Computed values

Si(100)-(2×1), with one Cl on each dimer atom, recoil ejection of Si from the surface, kick along the outward normal to the Si atom, which has 4 Si-Si bonds to the surface and lies 3.15 Å below the highest atom, 1.18 nm² cell at 0 K, one trajectory after a recoil of 13.44 eV by r2SCAN molecular dynamics → sphere-integrated magnetic moment on the Si after 5.71 fs 0.00 μB, sphere-integrated magnetic moment on the Si after 12.03 fs 0.00 μB, sphere-integrated magnetic moment on the Si after 17.96 fs 0.00 μB, sphere-integrated magnetic moment on the Si after 25.81 fs 0.12 μB, sphere-integrated magnetic moment on the Si after 34.89 fs 0.00 μB, sphere-integrated magnetic moment on the Si after 45.49 fs 0.00 μB